DFT-r2SCAN run on LaRh2Cu3 [P6/mmm] finished: number of 5d electrons per lanthanum atom in filled states = 2.2, centroid of the occupied La 5d PDOS (EF = 0) = -3.01 eV, number of 4f electrons per lanthanum atom in filled states = 0.3, centroid of the occupied La 4f PDOS (EF = 0) = -1.87 eV, number of 4d electrons per rhodium atom in filled states = 8.5, centroid of the occupied Rh 4d PDOS (EF = 0) = -2.23 eV
r2SCAN+rVV10 run on C24H16HgMn2N4S6Sb2 [P-1, No. 2] finished: abs(CQ) for Sb = 421 MHz, max. NQR freq. (Sb) = 122 MHz
r2SCAN+rVV10 run on Y4AuTeSe2 [P2/m, No. 10] finished: density of states at the Fermi level with spin-orbit coupling = 0.48 per eV per atom
r2SCAN+U run on Ba2ThMoO6 [I4/m, No. 87] finished: VB1–VB2 splitting in the spin channel of the VBM = 0.00 eV
r2SCAN+rVV10 run on Cr2AsTe6 [P-31m, No. 162] finished: mean Bader effective charge QB of Cr = 0.95 e, mean Bader effective charge QB of As = 0.08 e, mean Bader effective charge QB of Te = -0.33 e
r2SCAN+rVV10 run on SnSbAs2 [Cm, No. 8] finished: C11 = 52.9 GPa, C12 = 30.4 GPa, C13 = 42.3 GPa, C22 = 129 GPa, C23 = 62.3 GPa, C33 = 95.4 GPa
DFT-r2SCAN run on Tl2Pt3SnS6 [P-3m1, No. 164] finished: electron DOS effective mass = 0.66 m_e, 300 K effective density of conduction-band states NC = 1.3e+19 cm^-3, energy separation to the next conduction band = 0.98 eV, hole eff. mass = 1.7 m_e, valence band DOS mass = 9.2 m_e, effective density of states for holes at T = 300 K = 7e+20 cm^-3
DFT-r2SCAN run on Zr2Pd4Cu3 [C2/m, No. 12] finished: ⟨V_Bader⟩(Zr) = 12.8 Å³, ⟨V_Bader⟩(Pd) = 17.7 Å³, ⟨V_Bader⟩(Cu) = 13.2 Å³
DFT-r2SCAN run on Sc3AuSi3 [Pnma, No. 62] finished: density of states at the Fermi energy = 0.29 per eV per atom
r2SCAN+rVV10 run on C5H10N2O5 [C2/c] finished: electric field gradient Vzz at N = -7.83 ×10²¹ V/m², ηQ(N) = 0.33, abs(CQ) for N = 3.87 MHz, max. NQR freq. (N) = 3.22 MHz
DFT-r2SCAN run on Ba2MgIn4Al3 [P-4m2] finished: abs(CQ) for Mg = 5.70 MHz, max. NQR freq. (Mg) = 1.71 MHz
DFT-r2SCAN run on Mg2Cu3Ge [P63/mmc, No. 194] finished: Re(ε) at 633 nm = -1.7, imaginary part of the relative permittivity at 633 nm = 28
r2SCAN+U run on LiBa4Pu3O12 [C2/m] finished: E_form = -3.1 eV/atom
r2SCAN+rVV10 run on C4H6FO6Tb [C2/m] finished: effective hole mass along a direction tilted 16° from the c axis = 6.3 m_e, b-axis hole mass mh,b = 8.4 m_e, hole effective mass at 16 degrees from the direction perpendicular to the bc plane = 24 m_e
DFT-r2SCAN run on Cs3KCd2Sn2 [Pm] finished: E_hull = 9 meV atom⁻¹, E_coh per atom = 1.73 eV/atom, crystallographic density Dx = 4.18 g/cc, SOC-corrected formation energy = -0.292 eV/atom
DFT-r2SCAN run on Ti5CoAs2 [I4/mcm, No. 140] finished: titanium 3d density of states at the Fermi energy per eV per titanium atom = 1.12, cobalt 3d density of states at the Fermi energy per eV per cobalt atom = 0.86, arsenic 4s density of states at the Fermi energy per eV per arsenic atom = 0.010, arsenic 4p density of states at the Fermi energy per eV per arsenic atom = 0.058
DFT-r2SCAN run on MoCo4Pt [F-43m, No. 216] finished: magnitude of the spin contribution to the molybdenum magnetic moment in the presence of SOC = 0.70 Bohr magnetons, magnitude of the spin contribution to the cobalt magnetic moment in the presence of SOC = 1.90 Bohr magnetons, net spin magnetic moment including spin–orbit interaction = 6.42 μB per formula unit
DFT-r2SCAN run on ScHfPd6 [P4/mmm, No. 123] finished: atomic volume = 16 Å3/atom
r2SCAN+rVV10 run on K7O2IBr2 [I4/mmm] finished: mean Bader effective charge QB of K = 0.79 e, mean Bader effective charge QB of O = -1.52 e, mean Bader effective charge QB of I = -0.81 e, mean Bader effective charge QB of Br = -0.86 e
r2SCAN+rVV10 run on Li3Tl3HgBr8 [R-3m, No. 166] finished: atomic volume = 29 Å3/atom
r2SCAN+rVV10 run on C3H8N4O2 [P21/c, No. 14] finished: electron band mass = 7.80 m_e
r2SCAN + SOC run on Sc4CoRh2Zn [R-3m, No. 166] finished: cobalt orbital moment m_orb for the [0.50 1 0.21] spin direction = 0.045 Bohr magnetons, rhodium orbital moment m_orb for the [0.50 1 0.21] spin direction = 0.003 Bohr magnetons, orbital moment μL of Co for spins parallel to the a axis = 0.044 Bohr magnetons, orbital moment μL of Rh for spins parallel to the a axis = 0.003 Bohr magnetons
DFT-HSE06 run on C15H17N5S2 [P-1, No. 2] finished: calculated minimum direct band gap = 2.96 eV, calculated SOC-corrected band gap = 2.93 eV
DFT-r2SCAN run on Nb2Rh9Ga [P4/mmm, No. 123] finished: worst-axis resistivity scaling figure of merit ρ0 × λ = 13.3 ×10⁻¹⁶ Ω m²
DFT-r2SCAN run on LiBa2AlGe2 [Ibam] finished: Re(ε) at 633 nm = 15, imaginary part of the relative permittivity at 633 nm = 17
DFT-r2SCAN run on La2CuScS5 [Cmc21] finished: number of 5d electrons per lanthanum atom in filled states = 1.7, number of 4f electrons per lanthanum atom in filled states = 0.2, lanthanum 4f band centre (filled states only, valence band top at zero) = -2.46 eV, number of 3d electrons per copper atom in filled states = 9.7, copper 3d band centre (filled states only, valence band top at zero) = -2.03 eV, number of 3d electrons per scandium atom in filled states = 1.7
r2SCAN+rVV10 run on Ba2CaAg2S4 [C2/m, No. 12] finished: G = 28.7 GPa, E = 73.6 GPa, Poisson's ratio = 0.28, crystallographic density Dx = 5.02 g/cc, bulk modulus of elasticity = 56.7 GPa, elastic anisotropy (universal index) = 0.17
r2SCAN+rVV10 run on C8H5BrO4 [P-1, No. 2] finished: electron band mass = 4.00 m_e
r2SCAN+rVV10 run on vanadium diselenide [Fmm2, No. 42] (remark: elastically unstable) finished: C44 = -6.5 GPa, C55 = 48.8 GPa, C66 = 19.3 GPa
DFT-r2SCAN run on YIn(AsO4)2 [I-4m2] finished: number of 4s electrons per arsenic atom in filled states = 0.5, arsenic 4s band centre (filled states only, valence band top at zero) = -8.01 eV, number of 4p electrons per arsenic atom in filled states = 1.2, arsenic 4p band centre (filled states only, valence band top at zero) = -4.32 eV, number of 2p electrons per oxygen atom in filled states = 4.9, oxygen 2p band centre (filled states only, valence band top at zero) = -2.01 eV
r2SCAN+rVV10 run on RbAgYBr6 [C2] finished: b-axis hole mass mh,b = 3.2 m_e, effective hole mass 11° away from the [101] direction = 12 m_e, effective hole mass 9° away from the [10−1] direction = 41 m_e
DFT-r2SCAN run on NbV3C2As2 [P3m1, No. 156] finished: ωp = 4.06 eV, root-mean-square Fermi velocity = 3.95 ×10⁵ m/s, product of electrical resistivity ρ and carrier mean free path λ = 12.4 ×10⁻¹⁶ Ω m², minimum plasma frequency = 3.86 eV, largest principal plasma frequency = 4.44 eV, ρ0λ along the best axis = 10.7 ×10⁻¹⁶ Ω m²